BaV2O6 in No. 55 by r2SCAN meta-GGA -> calculated smallest valence-to-conduction band gap at the same k-point 2.352 eV